DFT results

Task: estimate the DFT-LDA result for YScTa2O8 (No. 3).
Answer: average volume per atom 11.6 Å³ per atom